formula, case, theory, remark, result
2×1 reconstruction of the clean Ge(001) surface, "reaction InCl3(g) → InCl2* + Cl* (dissociative adsorption; the two halves go to neighbouring atoms of two dimers in one row) at whichever two nearby dimer atoms give the lowest path (bare Ge and bare Ge), 2.56 nm² surface cell", transition-state theory on RPBE//r²SCAN+rVV10, "r2SCAN+rVV10 missed its lab check on barriers; a lower path may exist; a state with two lone dangling bonds may have a lower, spin-polarized form; the saddle may be that of another motion", "log k (base 10, s⁻¹) referenced to the adsorbed state, T = 300 °C 9.5; log k (base 10, s⁻¹) referenced to the adsorbed state, T = 400 °C 10.1; log k (base 10, s⁻¹) referenced to the adsorbed state, T = 500 °C 10.4"
H:Si(100)-2×1 with both atoms of every dimer singly terminated, "reaction Si-H* + AlMeCl2 → Si-AlCl2* + CH4 (ligand exchange on a hydrogen-ended surface), 1.18 nm² supercell", transition-state theory on HSE06-D3(BJ)//r²SCAN+rVV10 with a ωB97M-V cluster correction, not checked against measurements, decadic logarithm of the unimolecular rate constant (s⁻¹) for reaction of the adsorbed complex at 300 °C -2.0; decadic logarithm of the unimolecular rate constant (s⁻¹) for reaction of the adsorbed complex at 400 °C 0.1
β-Si3N4(0001) with 6.0 NH2 and 6.0 NH per nm², "reaction Ga-N-H* + SiH2I2 → Ga-N-SiH2I* + HI (next cycle's ligand exchange; following N-H* + GaMe3 → N-GaMe2* + CH4 and then N-GaMe2* + NH3 → N-GaMe(NH2)* + CH4 and then N-GaMe(NH2)* + NH3 → N-Ga(NH2)2* + CH4; the grafted Ga is bonded to one N and one NH2 of the surface), 1.50 nm² cell", transition-state theory on HSE06-D3(BJ)//r²SCAN+rVV10, r2SCAN+rVV10 missed its lab check on barriers; a higher saddle may lie on the way, decadic logarithm of the unimolecular rate constant (s⁻¹) for reaction of the adsorbed complex at 100 °C -8.3; decadic logarithm of the unimolecular rate constant (s⁻¹) for reaction of the adsorbed complex at 200 °C -3.9; decadic logarithm of the unimolecular rate constant (s⁻¹) for reaction of the adsorbed complex at 300 °C -1.0; decadic logarithm of the unimolecular rate constant (s⁻¹) for reaction of the adsorbed complex at 400 °C 1.1
α-cristobalite SiO2 cut along the (101) plane and hydroxylated to 4.9 Q³ Si–OH groups per nm², "etch step (*NH)(*O)2SiF + HF(g) + HF(g) → (*NH)(*O)SiF2 + *OH + HF(g) (HF breaking the Si-O back bond, with a second HF as the proton's relay; NH in place of one of the site's O neighbours), 1.63 nm² surface cell", transition-state theory on HSE06-D3(BJ)//r²SCAN+rVV10 with a ωB97M-V cluster correction, r2SCAN+rVV10 missed its lab check on barriers; a higher saddle may lie on the way, decadic logarithm of the barrier-crossing rate constant in s⁻¹ from the adsorbed state at 25 °C -15.9; decadic logarithm of the barrier-crossing rate constant in s⁻¹ from the adsorbed state at 250 °C -4.1
bare Cu(111) surface, "reaction NMe2* + H* → HNMe2 (ligand's removal by adsorbed hydrogen; following HNMe2 → NMe2* + H*), 0.88 nm² surface cell", transition-state theory on rev-vdW-DF2//r²SCAN+rVV10, not checked against measurements, common logarithm of the rate constant in s⁻¹ for going from the path's initial state over the barrier at 100 °C 2.8; common logarithm of the rate constant in s⁻¹ for going from the path's initial state over the barrier at 200 °C 5.2; common logarithm of the rate constant in s⁻¹ for going from the path's initial state over the barrier at 300 °C 6.8; common logarithm of the rate constant in s⁻¹ for going from the path's initial state over the barrier at 400 °C 7.9
α-Al2O3(0001) bearing 15.3 bridging OH per nm² (hydroxylated), "reaction O-ZrCl3* + H2O → O-ZrCl2(OH)* + HCl (co-reactant's ligand exchange; following O-H* + ZrCl4 → O-ZrCl3* + HCl; the grafted Zr is bonded to one O and two OH of the surface), 1.37 nm² supercell", transition-state theory on HSE06-D3(BJ)//r²SCAN+rVV10, r2SCAN+rVV10 missed its lab check on barriers; the products lie above the transition state, decadic logarithm of the unimolecular rate constant (s⁻¹) for reaction of the adsorbed complex at 300 °C 7.4; decadic logarithm of the unimolecular rate constant (s⁻¹) for reaction of the adsorbed complex at 400 °C 8.4
CoCl2(10-14) slab with one more CoCl2 unit, "ligand transfer Cl* + H(Me2amd) → Me2amd* + HCl (Me2amd = N,N'-dimethylacetamidinate), which hands Me2amd to the added Co atom (originally bonded to 4 Cl), 1.49 nm² surface cell", transition-state theory on HSE06-D3(BJ)//r²SCAN+rVV10, r2SCAN+rVV10 missed its lab check on barriers; the products lie above the transition state, "common logarithm of the elementary-step rate constant in s⁻¹ at 150 °C, referenced to the adsorbed state -4.5; common logarithm of the elementary-step rate constant in s⁻¹ at 250 °C, referenced to the adsorbed state -0.9; common logarithm of the elementary-step rate constant in s⁻¹ at 350 °C, referenced to the adsorbed state 1.6"
"otherwise bare Si0.5Ge0.5(001)-2×1 surface, biaxially strained by −2.0% to match the in-plane lattice of Si", "reaction NH* → N* + H* (decomposition of an adsorbed fragment; the group's H moves to a surface Ge atom that is bonded to its site) bridging neighbouring atoms of two dimers in one row (Si and Si), 2.36 nm² surface cell", transition-state theory on r²SCAN+rVV10, this method missed its lab check on barriers; one random arrangement of the alloy; the surface rearranged as it relaxed, common logarithm of the reaction rate constant over the barrier (s⁻¹) at T = 400 °C -1.2; common logarithm of the reaction rate constant over the barrier (s⁻¹) at T = 600 °C 2.1; common logarithm of the reaction rate constant over the barrier (s⁻¹) at T = 800 °C 4.2; common logarithm of the reaction rate constant over the barrier (s⁻¹) at T = 1000 °C 5.6
"(2×2) GaAs(100) capped by As dimers, one H per dimer", "etch step *Ga + *AsH + HCl(g) + H2O(g) → *Ga-Cl + *AsH-H + H2O(g) (HCl splitting its H-Cl bond over Ga and AsH, with H2O as the proton's relay), 1.28 nm² surface cell", transition-state theory on r²SCAN+rVV10, not checked against measurements, "common logarithm of the elementary-step rate constant in s⁻¹ at 25 °C, referenced to the adsorbed state -3.1; common logarithm of the elementary-step rate constant in s⁻¹ at 250 °C, referenced to the adsorbed state 2.9; common logarithm of the elementary-step rate constant in s⁻¹ at 600 °C, referenced to the adsorbed state 6.1"